Calculated properties

compound & symmetry & case & method & calculated band gap [eV] & observed \\
\hline
tantalum arsenide (TaAs) & #109 & - & DFT-PBE & 0.00 & - \\
Al & Fm-3m & at 12 GPa & DFT-r2SCAN & 0.00 & Al (Fm-3m) at ambient pressure: band gap 0 eV (a metal, no gap) \\